DFT results

r²SCAN run on hexagonal La2O3 [P-3m1, No. 164], F_O, on the O site with 6 La neighbours at a mean 2.73 Å, net spin 0 μB at charge +1 and 1 μB at charge 0 (remark: from an extrapolated curve; such barriers missed their lab check, and real ones can be far lower) finished: classical e⁻ capture barrier (CCD curve crossing, q_initial = +1) = 0.17 eV, activation barrier for capture of an electron at charge +1, Marcus model = 0.19 eV